Calculated properties

We ran r2SCAN+rVV10 on a free-standing (211) film of 5 cation layers cut from antipolar orthorhombic (Pbca) Hf0.5Zr0.5O2 (indexed on a 10.0 × 5.2 × 5.1 Å cell, Hf and Zr in alternate planes, at +3% biaxial strain, bare) (remark: not checked against measurements; it may have no barrier to the lower form; only metastable) and found that its effective coordination number in cation layer 1 (counted from the face with the higher vacuum level) is 5.2, its effective coordination number in cation layer 2 (counted from the face with the higher vacuum level) is 6.7, its effective coordination number in cation layer 3 (counted from the face with the higher vacuum level) is 6.8, its effective coordination number in cation layer 4 (counted from the face with the higher vacuum level) is 6.7 and its effective coordination number in cation layer 5 (counted from the face with the higher vacuum level) is 5.3.